HSE06 on r2SCAN geometries run on a-InGaZnO4 at a low density of 4.75 g/cm³, O atom (bonded to 2 In and 2 Zn; 3.27 Å from the defect) at interstitial H (charge -1; as H on metal; nearest metals In at 1.9 Å, In at 1.9 Å, Ga at 3.2 Å, Ga at 3.2 Å and Zn at 3.3 Å) (remark: such values missed their lab check; a learned potential made the glass; usually not the lowest form at this charge; includes a lasting rearrangement of the glass) finished: quadrupole coupling C_Q of ¹⁷O = 4.43 MHz